Computed values

| Formula | System | Method | Remark | +2/0 defect level depth below the conduction band edge (positive = below EC), after any hop to a lower-energy site in each charge state [eV] |
|---|---|---|---|---|
| V_O in a-In-Ga-Zn-O (In:Ga:Zn = 3:1:1) | mean over 4 sites with 4 In around the O site | DFT-HSE06 | a learned potential made the glass; not checked against measurements; the RPA puts such levels lower in energy; leaves out sites that trap nothing; some of its traps are shallow in r2SCAN, and may ionise in a larger cell | -0.38 |